DFT results

tetragonal CuCoHf₂ (P4/mmm), neutral Hf monovacancy, 32-atom cell | DFT (PBEsol) | N(E) within ~0.4 eV of EF: 0.798 states/eV per atom
TaSn3Se8 (P2/m), neutral Sn interstitial, 24-atom cell | PBE+D3(BJ) | N(E) within ~0.4 eV of EF: 0.310 states/eV per atom
trigonal Nb₃HfS₈ (P3̄m1) | optB88-vdW | N(E) within ~0.4 eV of EF: 0.464 states/eV per atom
monoclinic Nb₂TiN₃ (P2₁/m), vanadium-for-Ti substitution, 1 in 4 | DFT (r2SCAN) | N(E) within ~0.4 eV of EF: 0.348 states/eV per atom
cubic Au (gold) (Im3̄m) | RPBE | N(E) within ~0.4 eV of EF: 0.298 states/eV per atom
rhombohedral Nb₃ZrC₄ (R3̄m), neutral native C interstitial, 32-atom cell | optB88-vdW | N(E) within ~0.4 eV of EF: 0.326 states/eV per atom
trigonal AlNbHfC (P3̄m1), Ge-for-Al substitution, 1 in 8 | r2SCAN+SOC | N(E) within ~0.4 eV of EF: 0.322 states/eV per atom
monoclinic Ta₃BaO₆ (Cm), neutral Ta monovacancy, 30-atom cell | DFT (PBEsol) | N(E) within ~0.4 eV of EF: 0.317 states/eV per atom